Formula & Theory & Remark & Relative stability of substitutional Mg (energy above the lowest-energy Mg state there) [eV] & ΔE(Mg_Ir–V_Ir) vs. the lowest-energy Mg configuration there [eV] \\
\hline
Mg migration in bulk Ir & r²SCAN & this method missed its lab check & 0.00 & 1.59 \\